Computed values

[MACE-MPA-0 (machine-learned potential)] Sn3Se4 (No. 12), -3% (001) biaxial strain: strain energy Es = 8.417 meV per atom, avg. in-plane stress (+ = tension) = -1.524 GPa
[vdW-DF3-opt1] Sc3RuIr2Al3 (No. 189), ε_[0001] = -1.2%, uniaxial: strain energy Es = 0.839 meV per atom, uniaxial stress (+ tensile, − compressive) = -1.331 GPa
[GGA-PBEsol] LaAg5Se4 (No. 12), +0.8% (100) biaxial strain: strain energy Es = 0.447 meV per atom, avg. in-plane stress (+ = tension) = 0.394 GPa
[GGA-PBEsol] CaV2O6 (C2/m), -2.4% biaxial strain in the (001) plane: strain energy Es = 5.079 meV per atom, avg. in-plane stress (+ = tension) = -2.101 GPa
[LDA] Si-III, ε_[001] = +2.4%, uniaxial: strain energy Es = 5.390 meV per atom, uniaxial stress (+ tensile, − compressive) = 4.084 GPa
[HSE] CoPtAl2 (No. 4), +1.5% strain along the [100] axis, no transverse cell relaxation (remark: doubtful): strain energy Es = 2.648 meV per atom, uniaxial stress (+ tensile, − compressive) = 4.071 GPa
[PET-MAD-S 1.6 (machine-learned potential)] In3Al2N2P3 (No. 160), -3% (0001) biaxial strain: strain energy Es = 22.13 meV per atom, avg. in-plane stress (+ = tension) = -6.300 GPa
[Stillinger-Weber (force field)] Cd6S2Se3Te (No. 6), +1.6% strain along the [001] axis, no transverse cell relaxation: strain energy Es = 2.265 meV per atom, uniaxial stress (+ tensile, − compressive) = 1.611 GPa
[PET-MAD-S 1.6 (machine-learned potential)] Sr6AlInO2 (No. 225), +0.75% (001) biaxial strain: strain energy Es = 0.752 meV per atom, avg. in-plane stress (+ = tension) = 0.560 GPa
[GGA-PBEsol] AgIn2F7 (No. 166), -2.25% strain along the [0001] axis, no transverse cell relaxation: strain energy Es = 3.237 meV per atom, uniaxial stress (+ tensile, − compressive) = -3.398 GPa
[PET-OMat-S (machine-learned potential)] LaCoGe3 (No. 107), -1% (001) biaxial strain: strain energy Es = 2.021 meV per atom, avg. in-plane stress (+ = tension) = -1.796 GPa
[PET-OMAD-S+D3(BJ) (machine-learned potential)] Sr2SnO4 (No. 138), +1% strain along the [001] axis, no transverse cell relaxation: strain energy Es = 0.960 meV per atom, uniaxial stress (+ tensile, − compressive) = 2.108 GPa
[PET-MAD-S 1.6 (machine-learned potential)] Pb2SiGe2 (No. 8), ε_[100] = +1%, uniaxial: strain energy Es = 0.564 meV per atom, uniaxial stress (+ tensile, − compressive) = 0.635 GPa
[MACE-MPA-0 (machine-learned potential)] Al6C3N2 (No. 166), +1% strain along the [1-100] axis, no transverse cell relaxation: strain energy Es = 1.184 meV per atom, uniaxial stress (+ tensile, − compressive) = 3.251 GPa
[PET-MAD-S 1.6 (machine-learned potential)] CsPtF6 (R-3m), -1% uniaxial strain along [1-100]: strain energy Es = 0.175 meV per atom, uniaxial stress (+ tensile, − compressive) = -0.299 GPa
[PET-MAD-S 1.6 (machine-learned potential)] TiRuRhAl (F-43m), -2.4% biaxial strain in the (110) plane: strain energy Es = 20.20 meV per atom, avg. in-plane stress (+ = tension) = -10.16 GPa
[PET-OMAD-S (machine-learned potential)] CdHg2S2Se (No. 160), -2.25% (0001) biaxial strain, out-of-plane dimension fixed: strain energy Es = 10.93 meV per atom, avg. in-plane stress (+ = tension) = -3.101 GPa
[r2SCAN-L] NbAs (No. 109), shear strain of +3.38% between the [001] and [110] directions: strain energy Es = 4.863 meV per atom, shear stress τ = 2.667 GPa
[PET-OMat-S (machine-learned potential)] H4MnAs3NS6 (No. 146), +2.25% (0001) biaxial strain, out-of-plane dimension fixed: strain energy Es = 3.476 meV per atom, avg. in-plane stress (+ = tension) = 1.215 GPa
[EAM (force field)] Au2Pb (No. 227), -0.5% (001) biaxial strain: strain energy Es = 0.305 meV per atom, avg. in-plane stress (+ = tension) = -0.466 GPa
[EAM (force field)] CoNiCu3 (No. 8), shear strain of +5.4% between the [001] and [010] directions: strain energy Es = 9.339 meV per atom, shear stress τ = 4.764 GPa
[PET-OMat-S (machine-learned potential)] Mg3Y3Au2Cu (No. 189), -1.2% (11-20) biaxial strain: strain energy Es = 1.670 meV per atom, avg. in-plane stress (+ = tension) = -1.005 GPa
[PET-MAD-S 1.6 (machine-learned potential)] Nb3Ru5Ni4 (No. 47), -3% (100) biaxial strain: strain energy Es = 27.19 meV per atom, avg. in-plane stress (+ = tension) = -11.29 GPa
[EAM (force field)] Cu2Al9 (P21/c), +6.75% shear strain between [010] and [100]: strain energy Es = 3.752 meV per atom, shear stress τ = 1.181 GPa